NaPuWMoO8 (I-4) was studied in r²SCAN+U, where its mean atomic volume equals 13 Å³/atom.
MgNi3Al2 (#123) was studied in r2SCAN, where its mean atomic volume equals 12 Å³/atom.